Within DFT (r2SCAN), Fe substituting for Mo in MoNi2Si3 [Pmc21] (1 in 4) is found to have an energy of substitution of 1.1 eV.